compound; space group; case; functional; result
TiSi3C4; P3m1; -; DFT-PBEsol; "elastic constant C13 83.89 GPa; elastic constant C33 450.2 GPa; elastic constant C44 38.39 GPa; Poisson's ratio (Hill average) 0.306; longitudinal speed of sound in a polycrystal 9.768 km/s; transverse speed of sound in a polycrystal 5.167 km/s"
TiTaN2; P-3m1; -; DFT-r2SCAN; "resistivity times mean free path, ρλ (in the basal plane) 8.066 10⁻¹⁶ Ω m²; resistivity times mean free path, ρλ (along c) 15.17 10⁻¹⁶ Ω m²"
SnGeO4; I-4m2, #119; -4.5% (100) biaxial strain, out-of-plane dimension fixed; rigid-ion Morse (force field); "energy relative to the unstrained cell 76.92 meV/atom; mean in-plane stress, positive in tension -26.31 GPa"
CdSnSSe; R3m, #160; -; DFT-PBEsol; volume 23.1 Å³ per atom